First-principles data

At the DFT-r2SCAN level, CaMgMnN2 (calcium magnesium manganese nitride) (No. 156) shows a net magnetization of 0.00 μB/atom. At the DFT-r2SCAN level, AgScIr2O6 (silver scandium iridium oxide) (No. 146) shows a crystallographic density D_x of 8.90 g/cc, an energy above the convex hull of competing phases of 203 meV atom⁻¹, an atomisation energy per atom of 5.18 eV/atom and a Fermi-level density of states of 0.26 per eV per atom.